First-principles data

Task: estimate the r²SCAN+SOC + Boltzmann transport with a constant mean free path result for Hf2CoP (P21/m) (r2SCAN structure, axes b < a < c) (remark: not checked against measurements).
Answer: transverse orbital magnetoresistance Δρ/ρ at Bλ = 100 T nm (averaged over three axes) 0.73 %, transverse orbital magnetoresistance Δρ/ρ at Bλ = 1000 T nm (averaged over three axes) 21 %, three-axis-averaged longitudinal orbital magnetoresistance at Bλ = 100 T·nm 0.32 % and three-axis-averaged longitudinal orbital magnetoresistance at Bλ = 1000 T·nm 8.9 %

Q: What does GGA-PBEsol give for a N_Si center in diamond cubic silicon (Fd-3m) (neutral, 1 unpaired electron, N relaxed off the site) (remark: from a small supercell, whose images affect the defect strongly; sensitive to a small gap between the defect's levels)?
A: The longitudinal force constant between N and each of the 3 nearest Si atoms neighboring it or its starting site is 7.8 eV/Å² and the N–Si bond-stretching force constant (4th closest Si atom among the neighbours of N and of its original site) is 0.3 eV/Å².

Task: estimate the transition-state theory on r²SCAN-D4//PBE0-D3(BJ) result for the gas-phase reaction Si(vinyl)F3 → SiHF3 + C2H2 (remark: not checked against measurements).
Answer: log10 of the high-pressure-limit rate constant in s⁻¹ at 200 °C -27.6, log10 of the high-pressure-limit rate constant in s⁻¹ at 300 °C -20.4 and log10 of the high-pressure-limit rate constant in s⁻¹ at 400 °C -15.4

Task: estimate the r²SCAN-D4//ωB97X-D3(BJ) result for the gas-phase ion-pair formation e⁻ + MoMe → Mo⁺ + CH3⁻ + e⁻ (remark: not checked against measurements).
Answer: 0 K thermochemical threshold energy 9.55 eV

Task: estimate the HSE06 (partly with r²SCAN force constants) + T-matrix and Boltzmann transport result for a Cu_Ga center in zincblende gallium arsenide (charge -2, no free-carrier scattering, 1e20 defects/cm³) (remark: the same calculation in r2SCAN missed its lab check on dopants that give free carriers; the defect's scattering is probably a little low; the change in the bonds probably reaches beyond the atoms calculated).
Answer: mean defect-induced phonon scattering rate at 0.5 THz 0.012 ns⁻¹, mean defect-induced phonon scattering rate at 1 THz 0.23 ns⁻¹, mean defect-induced phonon scattering rate at 1.5 THz 2.0 ns⁻¹, mean defect-induced phonon scattering rate at 2 THz 15 ns⁻¹, mean defect-induced phonon scattering rate at 3 THz 30 ns⁻¹ and mean defect-induced phonon scattering rate at 4 THz 1.6 ns⁻¹

Task: estimate the r²SCAN+rVV10 result for a 3-atom Co cluster on Ru(0001), with a full layer of H in fcc hollows (lowest form found, including any reaction with the surface) (remark: this method missed its lab check; it reacts with the surface, and a lower structure may well be missing; the reference is hcp Co, though this method puts fcc lower).
Answer: energy per metal atom referenced to the bulk phase of the metal 0.95 eV

Task: estimate the r²SCAN result for an O atom (neighbours Ga at 1.83 Å (which has 4 O), Zn at 1.97 Å (4 O), In at 2.16 Å (4 O); 4.45 Å from the defect) at an O vacancy holding one H (charge 0; as H on metal; the missing O was bonded to 1 In, 1 Ga and 2 Zn; nearest metals Ga at 1.6 Å, Zn at 1.9 Å, In at 2.6 Å, Zn at 2.6 Å and Zn at 3.6 Å) in amorphous phase of In-Ga-Zn-O with 1:3:2 cation stoichiometry (remark: a learned potential made the glass; it may ionize in a larger cell; this form is never the stable one in HSE06).
Answer: local s spin magnetization inside the PAW sphere 0.009 electrons and p-projected spin density integrated over the atomic PAW sphere 0.056 electrons

Q: What does r²SCAN+rVV10//rev-vdW-DF2 give for surface decomposition of CH2C* to CHC* + H* on the Si termination of TaSi2(10-12) (remark: the same calculation in rev-vdW-DF2 missed its lab check; the surface itself rearranges)?
A: The ETS − EIS, with the adsorbed reactant as initial state is 1.16 eV.

Task: estimate the r²SCAN+rVV10//rev-vdW-DF2 result for the reaction N2H4* → NH2NH* + H* on Mo(110) precovered with 1.7 (Cp) per nm² (1.75 nm² cell) (remark: the same calculation in rev-vdW-DF2 missed its lab check on clean surfaces' barriers; the clean surface's cell may differ in width).
Answer: transition-state destabilization relative to the clean surface, both energies referenced to the gas (positive = less stable) 0.20 eV

Q: What does HSE give for an As_O center in α-gallium oxide (remark: a charge may not be stable; the carriers may be the host's own; not checked against measurements)?
A: The most positive thermodynamically stable charge state is 7 e.

Task: estimate the RPBE ΔSCF on r²SCAN+rVV10 geometries result for a surface Cu atom (bonded to 9 Cu, and to Mo of the adsorbate; 0.1 Å below the adsorbate-free surface's top heavy atom) beside intact adsorbed MoOCl4 on Cu(111) (clean surface) (coverage 1.14 per nm²) (remark: its lab check passed, but had no case like this; at best metastable, as a reacted form is lower).
Answer: BE(Cu 2p3/2) relative to the Fermi edge with single-line experimental calibration 932.80 eV and Cu 2p3/2 BE shift from the substrate signal -0.01 eV

Q: What does HSE give for an O vacancy near the interface of amorphous Al2O3 on β-Ga2O3(-201) (0.7 Å into the amorphous Al2O3 from interface 2, at a site bonded to 2 Al + 2 Ga) (remark: one site in one model; this method missed its lab check)?
A: The isotropic hyperfine coupling constant A_iso of the 69Ga nucleus with the most spin density, charge state +1 is 1232.5 MHz.

Q: What does r²SCAN give for a Nb_Al center in alpha-alumina (charge -1, 3 unpaired electrons)?
A: The Nb self-force constant along the softest principal axis is 24.9 eV/Å², the on-site IFC of Nb (intermediate axis) is 31.3 eV/Å² and the Nb self-force constant along the stiffest principal axis is 31.3 eV/Å².

Task: estimate the transition-state theory on rev-vdW-DF2//r²SCAN+rVV10 result for the reaction O-AlMe(OiPr)* + H → O-Al(OiPr)(CH2)* + H2 (hydrogen abstraction by a radical; following O-H* + AlMe2(OiPr) → O-AlMe(OiPr)* + CH4; the grafted Al is bonded to one O and one OH of the surface) on α-cristobalite SiO2(101) with 4.9 single silanols per nm² (1.63 nm² cell) (remark: not checked against measurements).
Answer: log10 of the rate in s⁻¹ per unoccupied site for gas-phase reactant at 1 Torr crossing the barrier at 100 °C 5.1, log10 of the rate in s⁻¹ per unoccupied site for gas-phase reactant at 1 Torr crossing the barrier at 200 °C 5.0, log10 of the rate in s⁻¹ per unoccupied site for gas-phase reactant at 1 Torr crossing the barrier at 300 °C 4.9 and log10 of the rate in s⁻¹ per unoccupied site for gas-phase reactant at 1 Torr crossing the barrier at 400 °C 4.9

Q: What does PBEsol on rescaled r²SCAN geometries give for an additional O atom in a-Ti35Al15N50 (in one cell, at the most stable site, with nearby atoms Al 1.78, Ti 1.95, Ti 2.37, Ti 2.45 Å away, without zero-point energy) (remark: not checked against measurements; a most stable site has a host atom moved to another place, and a lower one may have been missed; a learned potential made the glass)?
A: The solution energy per atom at the most stable site relative to triplet O2 gas is -4.60 eV.

Task: estimate the r²SCAN result for fluorine incorporated in place of oxygen in an amorphous oxide of In, Ga and Zn in the atomic ratio 5:1:3 (charge +1, as a fluoride ion, with F bonded to Ga at 1.89 Å, Zn at 2.03 Å, In at 2.32 Å) (remark: a learned potential made the glass).
Answer: highest harmonic vibrational frequency of the defect atoms (host fixed) 485 1/cm and net charge on that F (Bader partitioning) -0.80 e

Q: What does optB88-vdW//rev-vdW-DF2 give for the reaction Si2H6* → 2 SiH3* on Si-terminated tetragonal MoSi2(112) precovered with 16.9 Si per nm² (1.24 nm² cell) (remark: the same calculation in rev-vdW-DF2 missed its lab check on clean surfaces' barriers; the layer has a lower arrangement that the search missed; the surface itself rearranges; counts from the reactant's rearranged layer)?
A: The transition-state energy referenced to the vapour-phase reactant is 0.37 eV and the transition-state destabilization relative to the clean surface, both energies referenced to the gas (positive = less stable) is 0.16 eV.

Task: estimate the B3LYP-D4/C-PCM result for the second transition state in the aqueous cleavage of the Al-N bond of [Al(OH)3-NH2]⁻ (a cluster model of AlN in an alkali) by HF with H3O⁺ (3 further explicit waters, etchant at 1 mol/L, its parts already together, a path on which the metal first binds the new group; at this point: Al-N breaks).
Answer: d(Al–N) for the bond to the leaving group 3.042 angstrom and imaginary-mode frequency νi (magnitude) 143 1/cm

Task: estimate the transition-state theory on rev-vdW-DF2//r²SCAN+rVV10 result for the reaction C3H9OSi* + H2O → C3H10OSi + OH* at a full inhibitor layer of chlorotrimethylsilane (bound by SiMe3Cl + H* → SiC3H9* + HCl; 2.5 per nm²) on a-HfO2 with an OH site density of 6.7 sites/nm² (1.19 nm² cell, gas at 10 Pa) (remark: r2SCAN+rVV10 missed its lab check on layers' densities and losses; one patch of a glass that a learned potential made).
Answer: Arrhenius activation energy at 250 °C, relative to the adsorbed state 0.88 eV, log10 of the surface reaction rate constant relative to the adsorbed state, k in s⁻¹, T = 250 °C 3.9, log kb (base 10, backward reaction, s⁻¹) at 250 °C 9.0, Ea for desorption of the gaseous product (Arrhenius, 250 °C) 0.51 eV, decadic logarithm of the rate constant for release of the gaseous product from the surface in s⁻¹ at 250 °C 12.2 and log10 γ (γ = reaction probability per collision) at 250 °C -5.4

Task: estimate the r²SCAN result for a Zn atom (bonded to 4 O and 1 H; to 5 O without the defect; 1.84 Å from the defect) at an O vacancy holding one H (charge +1; as H on metal; the missing O was bonded to 1 In and 2 Zn; nearest metals Zn at 2.0 Å, Zn at 2.2 Å, In at 2.5 Å, Zn at 3.0 Å and In at 3.1 Å) in amorphous phase of In-Ga-Zn-O with 2:1:3 cation stoichiometry (remark: such values missed their lab check; a learned potential made the glass; the sign means little, as η is near 1).
Answer: ⁶⁷Zn quadrupole coupling constant (C_Q) 22.6 MHz and EFG tensor asymmetry 0.91

Q: What does optB88-vdW//r²SCAN+rVV10 give for a full inhibitor layer of trimethylamine (bound by NMe3 → C3H8N* + ½ H2) on bare W(110) slab (1.48 nm² cell, 3.4 molecules per nm²) (remark: r2SCAN+rVV10 missed its lab check on layers' densities and losses; its electronic state is in doubt)?
A: The mean reaction energy, ΔE_rxn, per molecule is -0.88 eV and the adsorption reaction energy of the weakest-bound molecule in the layer (negative = exothermic) is -0.47 eV.

Task: estimate the HSE result for Bi adatom on freestanding monolayer 1T-PtS2 (remark: such values missed their lab check).
Answer: (0/-) CTL above the VBM 1.85 eV, (0/-) CTL below the CBM 0.84 eV and Fermi-level position of the 0/-1 charge-state transition, with the vacuum level as zero -5.17 eV

Q: What does ωB97M-V/SMD//B3LYP-D4 give for aqueous-phase scission of the indium–oxygen bond in In(OH)2(H2O)-OIn(OH)2(H2O) (a molecular model for In2O3) by the HF2⁻ ion (3 further explicit waters, etchant at 1 mol/L, a path on which the metal first binds the new group) (remark: this method missed its lab check; the metal has fewer neighbors than in many solids, so may react far more easily than its film; the metal may hold too few waters; ωB97M-V's barriers on metals are below measured ones; forms with a further bridge, which can be much lower, were left out)?
A: The Gibbs energy of activation at 25 °C taken as the largest increase from the reactants or any preceding minimum is 35.0 kJ/mol and the per-bond log10 TST rate (rate in s⁻¹) for 1 M etchant at T = 25 °C is 6.7.

Q: What does B2GP-PLYP-D3(BJ)//ωB97X-D3(BJ) give for the gas-phase ion-pair formation e⁻ + SnH2(NMe2)2 → SnH2(NMe2)⁺ + NMe2⁻ + e⁻ (remark: not checked against measurements)?
A: The 0 K thermochemical threshold energy is 8.58 eV.